First-principles data

K$_{2}$MgSbI (P6$_{3}$/mmc, No. 194) by optB86b-vdW -> mean atomic volume 37.5 A^3/atom
halite (sodium chloride) by r2SCAN, for its lowest face -> surface energy γ 0.20 J m⁻², ionization potential of the surface 7.01 eV
ZrFe$_{6}$Co$_{4}$Zn (P-4m2, No. 115) by DFT (PBE) -> magnetization M 1.55 μB per atom
Cs$_{3}$Zn$_{4}$Sb$_{5}$O$_{18}$ (P-1, No. 2) by r2SCAN+rVV10 -> heat of formation -1.69 eV atom⁻¹
TlAgS$_{2}$ (Pna2$_{1}$, No. 33) by r2SCAN+rVV10 -> elastic shear modulus 11.6 GPa, E 32.6 GPa
TlPt$_{2}$Se$_{3}$ (P-3m1, No. 164) by HSE06+D3 -> computed band gap 0.00 eV
NiWN$_{2}$ (P6$_{3}$/mmc, No. 194) by DFT (r2SCAN) -> calculated density 11.81 g cm⁻³, decomposition energy (negative if stable) 94 meV per atom, atomisation energy per atom 5.81 eV atom⁻¹, electronic DOS g(E$_{F}$) 0.02 per eV per atom
ordered Cs$_{0.2}$K$_{0.8}$Br (I4/m, No. 87) by r2SCAN+rVV10 -> magnetization M 0.00 μB per atom
CsAgPdF$_{4}$ (I-4m2, No. 119) by r2SCAN+rVV10 -> calculated density 4.71 g cm⁻³, atomisation energy per atom 3.43 eV atom⁻¹
Ba$_{2}$Ac$_{4}$CoIn$_{2}$ (Immm, No. 71) by DFT (r2SCAN) (remark: the magnetic order is undecided) -> magnetization M 0.00 μB per atom
RbCrO$_{2}$ (I-42d, No. 122) by r2SCAN+U -> calculated density 4.29 g cm⁻³, decomposition energy (negative if stable) 178 meV per atom, electronic DOS g(E$_{F}$) 0.07 per eV per atom
K$_{3}$Nb$_{3}$O$_{6}$(BO$_{3}$)$_{2}$ (P31m, No. 157) by r2SCANh -> computed band gap 3.82 eV
FeV3O9 (P6/mcc) by r2SCAN+U -> magnetization M 0.00 μB per atom
RbNiF$_{4}$ (P2$_{1}$/c, No. 14) by r2SCAN+U (remark: the magnetic order is undecided) -> magnetization M 0.17 μB per atom
BaGeN$_{2}$ (Cmce, No. 64) by DFT (r2SCAN) -> mean atomic volume 16.6 A^3/atom
Nd(OH)$_{3}$·H$_{2}$O (P2$_{1}$/m, No. 11) by a learned potential, harmonic, on a structure that the potential relaxed and DFT didn't -> frequency of the softest zone-centre optic mode with a machine-learning interatomic potential (negative when imaginary) 101 cm^-1, highest zone-centre mode wavenumber from an ML force field neglecting LO/TO splitting 3837 cm^-1, lowest phonon frequency at cell-doubling wavevectors from a machine-learning potential (negative if imaginary) 17 cm^-1, wavenumber of the largest imaginary mode from a machine-learned force field (written as negative, 0 if absent) 0 cm^-1, MLIP maximum phonon frequency 3840 cm^-1, average vibrational frequency calculated with a machine-learned force field 1013 cm^-1
Rb$_{2}$BiTaO$_{6}$ (Fm-3m, No. 225) by DFT (r2SCAN) -> heat of formation -2.01 eV atom⁻¹
GaCrSbO$_{6}$ (P4$_{2}$nm, No. 102), double counting: following, kelvin: 600 by PBEsol+DMFT at 600 K -> magnetic-ion contribution to the states at the poorer edge of that gap 72 %
Ba2BiF (R-3m) by DFT (r2SCAN) -> calculated density 6.13 g cm⁻³, decomposition energy (negative if stable) 296 meV per atom, atomisation energy per atom 3.84 eV atom⁻¹
CoCrO$_{3}$ (Pnma, No. 62) by r2SCAN+U -> mean atomic volume 9.4 A^3/atom
ordered Hg$_{0.5}$Zn$_{0.5}$Po (I-42d, No. 122) by r2SCAN+rVV10 -> heat of formation -0.14 eV atom⁻¹
BaFe$_{2}$PdO$_{5}$ (Pmma, No. 51) by r2SCAN+U -> maximum magnetic moment on an individual atom 3.65 μ_B, magnetic polarization J 0.00 T, energy advantage of parallel spin alignment over the best alternative arrangement -261 meV per magnetic atom
Ca2TiTaO6 (P21/c) by DFT (r2SCAN) -> mean atomic volume 11.8 A^3/atom
EuBeSi (P6$_{3}$/mmc, No. 194) by DFT (r2SCAN) -> incompressibility 66 GPa